compound, case, method, "smallest Al bond length, most stable domain-wall configuration [angstrom]", AIM charge of Al (Bader partitioning) at its optimal site at the domain wall [e], shortest bond length of Al in the energetically favoured domain [angstrom], Bader charge of Al in its preferred domain [e]
Al in place of Hf paired with a vacancy of O at the 180° domain wall on (010) in polar orthorhombic (Pca21) Hf0.5Zr0.5O2, "with the tetragonal pattern reversed and the polar layers in register, which is locally Pbca, cations ordered in planes that alternate along c, charge +1, defect at (0, 0, 0) and (0.25, -0.25, -0.25) of the non-polar parent's cell, 3-fold O site, one defect per 53 Å² of wall", r2SCAN+rVV10, 1.91, 2.59, 1.91, 2.59